Ba5AuAg4(110) in P4/mmm, 11.3-Å-thick slab by HISS → density of states N(E) averaged over approximately EF ± 0.2 eV 0.880 states/eV per atom
Nb2RuAl3 in P63/mmc, (10-10) surface, 8.9 Å film by optB88-vdW → density of states N(E) averaged over approximately EF ± 0.2 eV 0.620 states/eV per atom
SrCu3(11-20) in R-3m, 8.3-Å-thick slab by rev-vdW-DF2 → density of states N(E) averaged over approximately EF ± 0.2 eV 0.414 states/eV per atom
ScHfTi2Sb2 in I4mm by r²SCAN → density of states N(E) averaged over approximately EF ± 0.2 eV 0.743 states/eV per atom